r²SCAN gives CaIrIn₄ (Pmma) a nearest neighbours (Ir–In) of 2.62 Å and a nearest neighbours (Ca–Ir) of 3.03 Å.
r²SCAN predicts that SmP5O14 (P21/c) has a nearest neighbours (P–O) of 1.46 Å and a nearest neighbours (Sm–O) of 2.37 Å.
r²SCAN gives Y3Mg3PtAu2 (P-62m) a nearest neighbours (Mg–Pt) of 2.74 Å, a nearest neighbours (Mg–Au) of 2.90 Å and a nearest neighbours (Y–Pt) of 3.03 Å.
r²SCAN predicts that β-NbON has a nearest neighbours (Nb–O) of 1.99 Å and a nearest neighbours (Nb–N) of 2.04 Å.
r²SCAN predicts that Zr₃NiIr₂GaAl₂ (Amm2) has a nearest neighbours (Ni–Al) of 2.46 Å, a nearest neighbours (Ni–Ga) of 2.48 Å, a nearest neighbours (Ir–Al) of 2.70 Å and a nearest neighbours (Zr–Ir) of 2.75 Å.
r²SCAN gives Rb3NaF4 (I4/mmm) a nearest neighbours (Na–F) of 2.27 Å and a nearest neighbours (Rb–F) of 2.72 Å.
r²SCAN predicts that YbRhB₄ (Pbam) has a nearest neighbours (B–B) of 1.73 Å, a nearest neighbours (Rh–B) of 2.23 Å and a nearest neighbours (Yb–B) of 2.60 Å.
r²SCAN gives Ba2Mg3In4Ga (P-4m2) a nearest neighbours (Mg–In) of 2.88 Å, a nearest neighbours (In–Ga) of 2.89 Å and a nearest neighbours (Ba–In) of 3.67 Å.
r2SCAN+U predicts that Mn₂SnF₈ (C2/m) has a nearest neighbours (Sn–F) of 1.95 Å and a nearest neighbours (Mn–F) of 2.09 Å.
r2SCAN+U predicts that DyFeGe2O7 (C2/m) has a nearest neighbours (Ge–O) of 1.72 Å, a nearest neighbours (Fe–O) of 1.97 Å and a nearest neighbours (Dy–O) of 2.22 Å.
r²SCAN gives K₂ZrW₃O₁₂ (R-3m) a nearest neighbours (W–O) of 1.88 Å, a nearest neighbours (Zr–O) of 2.08 Å and a nearest neighbours (K–O) of 2.85 Å.
r2SCAN+U gives FeTaO₄ (Pbcn) a nearest neighbours (Ta–O) of 1.90 Å and a nearest neighbours (Fe–O) of 2.02 Å.
r2SCAN+U predicts that K₂Li₃FeO₄ (P2₁/c) has a nearest neighbours (Fe–O) of 1.88 Å, a nearest neighbours (Li–O) of 1.90 Å, a nearest neighbours (K–Li) of 2.70 Å and a nearest neighbours (K–O) of 2.70 Å.
r²SCAN gives SrPtAsO₆ (P312) a nearest neighbours (As–O) of 1.84 Å, a nearest neighbours (Pt–O) of 1.98 Å and a nearest neighbours (Sr–O) of 2.52 Å.
r2SCAN+U predicts that SrLa₂Fe₂O₇ (I4/mmm) has a nearest neighbours (Fe–O) of 1.94 Å, a nearest neighbours (La–O) of 2.35 Å and a nearest neighbours (Sr–O) of 2.76 Å.
r²SCAN predicts that Fe₅Si (P4/mmm) has a nearest neighbours (Fe–Si) of 2.43 Å and a nearest neighbours (Fe–Fe) of 2.48 Å.
r²SCAN predicts that Ac₂H₂TeS (P-3m1) has a nearest neighbours (Ac–H) of 2.50 Å, a nearest neighbours (Ac–S) of 3.15 Å and a nearest neighbours (Ac–Te) of 3.40 Å.
r²SCAN predicts that Sc₂Ni₅GaB₂ (P4/mbm) has a nearest neighbours (Ni–B) of 2.09 Å, a nearest neighbours (Sc–B) of 2.51 Å and a nearest neighbours (Ni–Ga) of 2.55 Å.
r²SCAN gives NiPdSe2 (P-1) a nearest neighbours (Ni–Se) of 2.37 Å and a nearest neighbours (Pd–Se) of 2.47 Å.
r²SCAN predicts that LaYRuPd (F-43m) has a nearest neighbours (La–Pd) of 3.05 Å and a nearest neighbours (Y–Ru) of 3.05 Å.
r2SCAN+U predicts that Li₂CaNpF₈ (C2) has a nearest neighbours (Li–F) of 1.89 Å, a nearest neighbours (Np–F) of 2.24 Å and a nearest neighbours (Ca–F) of 2.32 Å.
r2SCAN+rVV10 gives PtS₂O₆F₂ (P-3) a nearest neighbours (S–O) of 1.45 Å, a nearest neighbours (S–F) of 1.56 Å and a nearest neighbours (Pt–O) of 2.24 Å.
r²SCAN predicts that Sr3CaBi2O9 (P-1) has a nearest neighbours (Bi–O) of 2.03 Å, a nearest neighbours (Ca–O) of 2.24 Å and a nearest neighbours (Sr–O) of 2.46 Å.
r2SCAN+rVV10 gives HgMnSe2 (P3m1) a nearest neighbours (Mn–Se) of 2.48 Å and a nearest neighbours (Hg–Se) of 3.21 Å.
r²SCAN gives Ti₄Ru₇Ge₆ (Im-3m) a nearest neighbours (Ru–Ge) of 2.43 Å and a nearest neighbours (Ti–Ru) of 2.81 Å.
r²SCAN gives La₄Zn₃Si₅ (P-6m2) a nearest neighbours (Si–Si) of 2.42 Å, a nearest neighbours (Zn–Si) of 2.42 Å and a nearest neighbours (La–Si) of 3.21 Å.
r²SCAN gives La3Rh6Ge5 (Pmmn) a nearest neighbours (Rh–Ge) of 2.42 Å, a nearest neighbours (La–Ge) of 3.02 Å and a nearest neighbours (La–Rh) of 3.08 Å.
r2SCAN+rVV10 gives SrCaCo (C2/m) a nearest neighbours (Co–Co) of 2.25 Å, a nearest neighbours (Ca–Co) of 2.94 Å and a nearest neighbours (Sr–Co) of 3.02 Å.
r2SCAN+rVV10 gives Cs2Np2SeS3 (P3m1) a nearest neighbours (Np–S) of 2.84 Å, a nearest neighbours (Np–Se) of 2.94 Å and a nearest neighbours (Cs–S) of 3.49 Å.
r2SCAN+rVV10 predicts that CaFeSi (Cmme) has a nearest neighbours (Fe–Si) of 2.42 Å and a nearest neighbours (Ca–Fe) of 3.02 Å.
r²SCAN gives YCu₂Zn₃ (P6/mmm) a nearest neighbours (Cu–Zn) of 2.54 Å and a nearest neighbours (Y–Cu) of 2.95 Å.
r²SCAN gives SrMgAg₄Al₂ (R-3m) a nearest neighbours (Mg–Ag) of 2.63 Å, a nearest neighbours (Ag–Al) of 2.69 Å and a nearest neighbours (Sr–Ag) of 3.30 Å.